Task: estimate the r2SCAN+rVV10 result for SnBaI4 (C2/m).
Answer: electron effective mass me* along the b direction 0.22 m0, effective mass mn* for electrons 6° away from the a axis 0.78 m0 and me* (6° from c*) 2.4 m0